SnGe₃Te₄ (Cm) (-1.5% equibiaxial strain in (001)) was studied in MS2 (remark: doubtful: the gap is so narrow that the bands may be inverted), where its hole effective mass (harmonic mean over directions) equals 0.185 m_e. SnTiCd₂O₆ (R3) (-1% equibiaxial strain in (0001)) was studied in PBEsol, where its hole effective mass (harmonic mean over directions) equals 1.170 m_e, its E_strained − E_unstrained equals 2.535 meV/atom and its mean in-plane normal stress in the tension-positive convention equals -3.100 GPa. Within PW91, NaKH₄N₂ (Pm) (remark: doubtful) is found to have a hole effective mass (harmonic mean over directions) of 1.353 m_e. ZrGe₂O₆ (C222) was studied in PBEsol (remark: doubtful), where its hole effective mass (harmonic mean over directions) equals 2.750 m_e. ScB₂N₃ (Amm2) (fixed AlB₂N₃ cell) was studied in revPBE (remark: doubtful), where its hole effective mass (harmonic mean over directions) equals 1.391 m_e. Al₃PAs₂ (I-4m2) was studied in LDA, where its hole effective mass (harmonic mean over directions) equals 0.273 m_e, its GH equals 44.94 GPa, its Hill Young's modulus EH equals 113.3 GPa, its single-crystal elastic constant C11 equals 148.0 GPa and its single-crystal elastic constant C12 equals 30.98 GPa. Within PBEsol, GeSi₉ (Cm) (uniaxial [010] strain of -1%) is found to have a hole effective mass (harmonic mean over directions) of 0.209 m_e, an E_strained − E_unstrained of 0.979 meV/atom and a uniaxial stress (tension positive) of -1.563 GPa. Within PBEsol, PbCd5S2Se4 (Cm) (+0.75% uniaxial strain along [010]) (remark: doubtful) is found to have a hole effective mass (harmonic mean over directions) of 0.892 m_e. Within LDA, PtNa₂H₄ (I4/mmm) is found to have a hole effective mass (harmonic mean over directions) of 1.885 m_e. Within GLLB-SC, ZnMg₂CdS₃Se (Cm) is found to have a hole effective mass (harmonic mean over directions) of 0.618 m_e. Within LDA, Cd₂Mg₂Se₃Te (P3m1) is found to have a hole effective mass (harmonic mean over directions) of 0.358 m_e, a GH of 14.14 GPa, a Hill Young's modulus EH of 38.76 GPa, a single-crystal elastic constant C11 of 70.40 GPa and a single-crystal elastic constant C12 of 42.78 GPa. Within BLYP, BaSrTi₂O₆ (BST50) (Fm-3m) ([111] axis strained by -4.5%, remaining dimensions unchanged) is found to have a hole effective mass (harmonic mean over directions) of 1.154 m_e. NaLiTe (Pnma) was studied in LDA, where its hole effective mass (harmonic mean over directions) equals 0.442 m_e. Y2ZnO4 (R3m) (-3% biaxial strain in the (11-20) plane) was studied in PBE (remark: doubtful), where its hole effective mass (harmonic mean over directions) equals 2.132 m_e. GeSi7C8 (P3m1) was studied in GFN1-xTB (tight binding), where its hole effective mass (harmonic mean over directions) equals 0.956 m_e. Within PBEsol, AlInCu₂O₄ (C2/m) (remark: doubtful) is found to have a hole effective mass (harmonic mean over directions) of 2.833 m_e. Within rev-vdW-DF2, α-PbO (P4/nmm) (+2.25% biaxial strain in the (001) plane, other dimensions held) (remark: doubtful) is found to have a hole effective mass (harmonic mean over directions) of 2.869 m_e. WMg₂GeO₆ (R3) was studied in PBEsol (remark: doubtful), where its hole effective mass (harmonic mean over directions) equals 1.534 m_e. Within revPBE, AlLaSi₂O₇ (C2) (remark: doubtful) is found to have a hole effective mass (harmonic mean over directions) of 1.664 m_e. Within PBEsol, Cd₅MgSe₅Te (Cm) is found to have a hole effective mass (harmonic mean over directions) of 0.209 m_e. Within PBE+D3, GeSi₄C₅ (P3m1) (+0.5% equibiaxial strain in (0001)) is found to have a hole effective mass (harmonic mean over directions) of 0.579 m_e. HfMg₂GeO₆ (R3) was studied in PW91 (remark: doubtful), where its hole effective mass (harmonic mean over directions) equals 1.740 m_e. Within PBEsol, In4GaP5 (Imm2) is found to have a hole effective mass (harmonic mean over directions) of 0.132 m_e. SnHfSr₂O₆ (I4/m) was studied in r2SCAN+rVV10 (remark: doubtful), where its hole effective mass (harmonic mean over directions) equals 1.926 m_e. Within SCAN, ZrSnO₃ (Pm-3m) (fixed PbZrO₃ cell) is found to have a hole effective mass (harmonic mean over directions) of 0.416 m_e, a GH of 79.10 GPa, a Hill Young's modulus EH of 205.3 GPa, a single-crystal elastic constant C11 of 325.1 GPa and a single-crystal elastic constant C12 of 91.28 GPa. Within PBEsol, Nowotny–Juza lithium zinc phosphide ([110] axis strained by +2.25%, remaining dimensions unchanged) is found to have a hole effective mass (harmonic mean over directions) of 0.219 m_e, an E_strained − E_unstrained of 3.183 meV/atom and a uniaxial stress (tension positive) of 3.055 GPa. GaAl3N4 (P-4m2) (-3.6% biaxial strain in the (110) plane, other dimensions held) was studied in PBEsol (remark: doubtful), where its hole effective mass (harmonic mean over directions) equals 0.694 m_e. Pb2SSe (P3m1) was studied in PBE, where its hole effective mass (harmonic mean over directions) equals 0.262 m_e. YNbO₄ (yttrium niobate) (Cmmm) (P = 2.5 GPa) was studied in PBEsol, where its hole effective mass (harmonic mean over directions) equals 2.134 m_e. PbHfO₃ (lead hafnate) (I4/m) was studied in mBJ, where its hole effective mass (harmonic mean over directions) equals 1.341 m_e. W₂S₃Se (P3m1) (uniaxial [11-20] strain of +1%) was studied in PBE+D3(BJ), where its hole effective mass (harmonic mean over directions) equals 0.662 m_e, its E_strained − E_unstrained equals 1.194 meV/atom and its uniaxial stress (tension positive) equals 2.199 GPa. Ge₂SSe (P2₁/c) was studied in TASK, where its hole effective mass (harmonic mean over directions) equals 0.443 m_e.